According to r2SCAN+D4, molybdenum sulfide selenide (MoSeS) (Pnma) has a bulk modulus B of 49 GPa.

At the LDA level, Ir3Si2 (P-3m1) shows a bulk modulus B of 277 GPa.

At the r2SCAN+rVV10 level, strontium arsenate (Sr3(AsO4)2) (R-3m) shows a bulk modulus B of 97 GPa.

As measured, CuFeO2 (R-3m) has a bulk modulus of 156 GPa (delafossite, powder, 3rd-order Birch-Murnaghan fit, high-pressure XRD). According to r2SCAN+U+rVV10, delafossite cuprous ferrite (R-3m) has a bulk modulus B of 163 GPa.

At the r2SCAN+rVV10 level, PtTe (R-3m) shows a bulk modulus B of 68 GPa.

According to r2SCAN, VSi15N32 (R-3) has a bulk modulus B of 344 GPa.

According to r2SCAN, Cd2SiS4 (I-4) has a bulk modulus B of 38 GPa.

Experiment gives BaSe (Fm-3m) a bulk modulus of 36 GPa (NaCl type, mean cation polyhedral modulus, equals crystal's by symmetry). At the r2SCAN+rVV10 level, B1 barium selenide shows a bulk modulus B of 41 GPa.

According to r2SCAN, Ni6O7 (R-3) has a bulk modulus B of 176 GPa.

According to r2SCAN+rVV10, Y2ZrPd3Al3 (Amm2) has a bulk modulus B of 116 GPa.

At the r2SCAN+rVV10 level, BaSn3S4 (Pm) shows a bulk modulus B of 39 GPa.

At the r2SCAN+D4 level, BiAsSe3 (Pnma) shows a bulk modulus B of 26 GPa.

At the r2SCAN+U+rVV10 level, BiGaO3 (Pnma) shows a bulk modulus B of 190 GPa.

At the r2SCAN+rVV10 level, K3ScSb2 (Ibam) shows a bulk modulus B of 16 GPa.

At the r2SCAN+rVV10 level, RhGeTe (Pbca) shows a bulk modulus B of 124 GPa.

At the r2SCAN level, Ba2In7Ge (P-4m2) shows a bulk modulus B of 41 GPa.